According to r2SCAN+rVV10, hexagonal Li₂S₂ (P6₃/mmc, no. 194) has a ΔEf of -1.08 eV atom⁻¹.
At the r2SCAN, of the electrons alone, at long wavelengths level, monoclinic BaHAsO₃ (P2₁/m, no. 11) shows a refraction index of 1.843 and a refractive index anisotropy (Δn) of 0.051.